Simulation summary

Q: What does LAK on r2SCAN geometries give for an O atom (bonded to 2 Ga and 1 Zn at 1.83 to 2.00 Å) in low-density amorphous InGaZnO4 (5.53 g/cm³) (quenched, defect-free, sample ID 8) (remark: such values missed their lab check; a learned potential made the glass)?
A: The quadrupole coupling C_Q of ¹⁷O is 4.89 MHz.